Computed values

hydroxylated monoclinic ZrO2(-111), with 4.5 bridging OH per nm², N atom (in C6H18N3Ti; bonded to 2 C and Ti) of the adsorbed product of the step O-H* + Ti(NMe2)4 → O-Ti(NMe2)3* + HNMe2, coverage 0.75 per nm² by HSE06 ΔSCF on r²SCAN+rVV10 geometries (remark: not checked against measurements; the product may have lower forms) → N 1s core-level shift (CLS) referenced to N bonded to 2 C and Ti in a free Ti(NMe2)4 molecule -0.64 eV